First-principles data

Within r2SCAN ΔSCF on r2SCAN+rVV10 geometries, a C atom (in C5H7O2; bonded to O and 2 C; one of 2 alike) of reacted acetylacetone (enol) (split into C5H7O2 (on Hf) and H (on O)) on pristine (001) facet of m-HfO2 (adsorbate coverage of 0.95 per nm²) (remark: not checked against measurements; the surface is metastable, as it has a lower form; other products may be lower) is found to have an initial-state part of the C 1s shift (relative to C bonded to O and 2 C in gaseous Hacac, C-O 1.25 Å, C-C 1.43 to 1.50 Å) of 1.76 eV.
A C atom (bonded to 2 H, N and C; one of 4 alike) of intact adsorbed SiH2(NEt2)2 on clean c-TaN(100) with a distorted structure (adsorbate coverage of 0.65 per nm²) was studied in r2SCAN ΔSCF on r2SCAN+rVV10 geometries (remark: not checked against measurements; the thin slab distorts; the surface is metastable, as it has a lower form; the slab is probably too thin, so it may be 0.4 eV off), where its initial-state part of the C 1s shift (relative to C bonded to 2 H, N and C in gaseous SiH2(NEt2)2, after adding the adsorbate-free surface's work function) equals 0.83 eV.